Simulation summary

SnHf2Y (110) surface (space group Cmcm, No. 63), terminated by Y over Hf by DFT-r2SCAN => work function 3.6 eV